DFT results

| crystal | system | theory | remark | vacancy-hop activation energy relative to W self-diffusion (migration barrier difference minus binding energy) [eV] |
|---|---|---|---|---|
| substitutional Ru on the W site in amorphous W36Si14N50 | avg. over sites | PBEsol on r²SCAN geometries | not checked against measurements; a learned potential made the glass; some hops don't start from their lowest state; only 2 sites gave a value; sites were chosen for an easy hop of the host's atom | -0.05 |